DFT results

GaInAg2Y4 (R-3m), (11-20) surface, film 10.2 angstroms in thickness by r2SCAN → workfunction 3.6 eV